Within transition-state theory on optB88-vdW//r2SCAN+rVV10, the reaction [C5H4N]* + Ru(chd)(CO)3 → [C5H4N]Ru(chd)(CO)2* + CO (Ru(chd)(CO)3 = tricarbonyl(1,3-cyclohexadiene)ruthenium) at a full inhibitor layer of pyridine (bound by pyridine → C5H4N* + ½ H2; 4.7 per nm²), less one molecule per cell, on Cu(111) (clean surface) (1.48 nm² cell, gas at 10 Pa) (remark: not checked against measurements; from a constrained structure, not a true saddle; with estimated vibrations) is found to have a common logarithm of the forward reaction rate coefficient (per second, from the adsorbed state) at 250 °C of -16.9.
The reaction Ru(cymene)(C6H7)* + H2 → RuH(C6H7)(cymene·H)* on Cu2O(100) with 5.6 bridging OH per nm² (a model of copper's native oxide), carrying the product of Ru(cymene)(chd) → C16H21Ru* + H* (by C-H scission, and then H2O leaves to the gas, taking the surface's OH with it) (1.43 nm² cell, gas at 10 Pa) was studied in transition-state theory on optB88-vdW//r2SCAN+rVV10 (remark: not checked against measurements; a lower path may exist; the precursor's own reaction is doubtful; with estimated vibrations), where its common logarithm of the forward reaction rate coefficient (per second, from the adsorbed state) at 250 °C equals -2.3.
Within transition-state theory on rev-vdW-DF2//r2SCAN+rVV10, the reaction Ru(EtCp)2 → C14H17Ru* + H* (by C-H scission, with the H going to the surface's O; Ru(EtCp)2 = bis(ethylcyclopentadienyl)ruthenium) at a full inhibitor layer of aniline (bound by aniline → C6H6N* + ½ H2; 4.0 per nm²) on Ru(0001), with a quarter layer of O in hcp hollows (2×2) (1.76 nm² cell, gas at 10 Pa) (remark: not checked against measurements; the inhibitors move aside, over an unknown barrier; with estimated vibrations) is found to have a common logarithm of the forward reaction rate coefficient (per second, from the adsorbed state) at 250 °C of -9.3.
The reaction Si(NCO)4 → SiC4N4O4* (in which the surface's Si-N bond parts) on amorphous Si3N4 surface with 4.3 NH2 nm⁻² and 4.3 NH nm⁻² (1.16 nm² cell, gas at 10 Pa) was studied in transition-state theory on rev-vdW-DF2//r2SCAN+rVV10 (remark: this method missed its lab check on sticking probabilities; its edge-sharing tetrahedra may be unusually reactive; one patch of a glass that a learned potential made; the adsorbed and transition states count from slightly different forms of the surface; the reference surface relaxed to a lower form; the slab has a lower form; the surface rearranged as it relaxed; with estimated vibrations), where its common logarithm of the forward reaction rate coefficient (per second, from the adsorbed state) at 250 °C equals 4.6.
Within transition-state theory on rev-vdW-DF2//r2SCAN+rVV10, the reaction [C4H9S]* + Hf(OtBu)4 → OtBu* + [C4H9S]Hf(OtBu)3 (Hf(OtBu)4 = tetrakis(tert-butoxo)hafnium) at a full inhibitor layer of butanethiol (bound by BuSH → C4H9S* + ½ H2; 6.1 per nm²), less one molecule per cell, on W(110) (clean surface) (1.48 nm² cell, gas at 10 Pa) (remark: not checked against measurements; from a constrained structure, not a true saddle; the reference layer relaxed to a lower form; with estimated vibrations) is found to have a common logarithm of the forward reaction rate coefficient (per second, from the adsorbed state) at 250 °C of -75.8.
Within transition-state theory on r2SCAN+rVV10, the reaction [C6H6N]* + W(CO)6 → [C6H6N]W(CO)5* + CO at a full inhibitor layer of aniline (bound by aniline → C6H6N* + ½ H2; 4.5 per nm²) on TiN(100) (clean surface) (1.78 nm² cell, gas at 10 Pa) (remark: not checked against measurements; from a constrained structure, not a true saddle; its electronic state is in doubt; with estimated vibrations) is found to have a common logarithm of the forward reaction rate coefficient (per second, from the adsorbed state) at 250 °C of -40.6.
Within transition-state theory on rev-vdW-DF2//r2SCAN+rVV10, the reaction GaCl3 → GaCl2* + Cl* at a full inhibitor layer of aniline (bound by aniline + OH* → C6H6N* + H2O; 4.5 per nm²) on amorphous Al2O3 surface bearing 7.2 OH groups per nm² (1.11 nm² cell, gas at 10 Pa) (remark: not checked against measurements; one patch of a glass that a learned potential made; the slab has a lower form; with estimated vibrations) is found to have a common logarithm of the forward reaction rate coefficient (per second, from the adsorbed state) at 250 °C of 2.1.
The reaction Hf(MeCp)2Me(OMe) → Hf(MeCp)2(OMe)* + Me* (Hf(MeCp)2Me(OMe) = methoxo(methyl)bis(methylcyclopentadienyl)hafnium) on amorphous HfO2 slab terminated by 6.7 F per nm² (1.19 nm² cell, gas at 10 Pa) was studied in transition-state theory on ωB97M-V//r2SCAN+rVV10 (remark: r2SCAN+rVV10 missed its lab check on sticking probabilities; a lower path may exist; crowded by its periodic images; one patch of a glass that a learned potential made; the slab has a lower form), where its common logarithm of the forward reaction rate coefficient (per second, from the adsorbed state) at 250 °C equals 3.4.
Within transition-state theory on rev-vdW-DF2//r2SCAN+rVV10, the reaction Mo(CO)5* + H2 → Mo(CO)4(H2)* + CO on methylated amorphous SiO2 (a model of SiOCH), with 2.8 Si-CH3 and 1.4 OH per nm², carrying the product of Mo(CO)6 → Mo(CO)5* + CO (1.45 nm² cell, gas at 10 Pa) (remark: not checked against measurements; one patch of a glass that a learned potential made; the ligand could probably leave far faster unaided; the slab may have a lower form) is found to have a common logarithm of the forward reaction rate coefficient (per second, from the adsorbed state) at 250 °C of 1.0.
The reaction Ru(EtCp)(dmpd) → Ru(EtCp)* + dmpd* (Ru(EtCp)(dmpd) = (2,4-dimethylpentadienyl)(ethylcyclopentadienyl)ruthenium) on bare Pt(111) (1.07 nm² cell, gas at 10 Pa) was studied in transition-state theory on rev-vdW-DF2//r2SCAN+rVV10 (remark: this method missed its lab check on sticking probabilities; a higher saddle may lie on the way; crowded by its periodic images; its electronic state is in doubt; the adsorbed molecule has a nearly broken bond; the saddle may be that of another motion; with estimated vibrations), where its common logarithm of the forward reaction rate coefficient (per second, from the adsorbed state) at 250 °C equals 1.1.
The reaction Mo(NtBu)2(NMe2)2 → C12H29MoN4* + H* (by C-H scission; Mo(NtBu)2(NMe2)2 = bis(tert-butylimido)bis(dimethylamido)molybdenum) on Co(0001) (clean surface) (1.47 nm² cell, gas at 10 Pa) was studied in transition-state theory on rev-vdW-DF2//r2SCAN+rVV10 (remark: this method missed its lab check on sticking probabilities; with estimated vibrations), where its common logarithm of the forward reaction rate coefficient (per second, from the adsorbed state) at 250 °C equals 7.7.
The reaction Mo(CO)6 → Mo(CO)5* + CO* at a full inhibitor layer of trimethylamine (bound by NMe3 → C3H8N* + ½ H2; 3.3 per nm²) on Mo(110) (clean surface) (1.54 nm² cell, gas at 10 Pa) was studied in transition-state theory on optB88-vdW//r2SCAN+rVV10 (remark: not checked against measurements; from a constrained structure, not a true saddle; the rate leaves out the wait in a deeper state, so may be far too fast; the top may be a constrained point on the way into the layer; the top may be too high; with estimated vibrations), where its common logarithm of the forward reaction rate coefficient (per second, from the adsorbed state) at 250 °C equals 5.9, its log10(k_−1/s⁻¹) for the reverse step at 250 °C equals -5.3 and its base-10 logarithm of the reactive sticking coefficient, 250 °C equals -5.1.
Within transition-state theory on rev-vdW-DF2//r2SCAN+rVV10, the reaction Hf(NEtMe)4 → Hf(NEtMe)3* + NEtMe* (with further changes of bonds; Hf(NEtMe)4 = tetrakis(ethylmethylamido)hafnium) on hydroxylated wurtzite ZnO(0001), with 5.6 bridging OH per nm² (1.08 nm² cell, gas at 10 Pa) (remark: this method missed its lab check on sticking probabilities; crowded by its periodic images; includes a rearrangement of the surface; the polar slab has an unscreened field) is found to have a common logarithm of the forward reaction rate coefficient (per second, from the adsorbed state) at 250 °C of 7.3.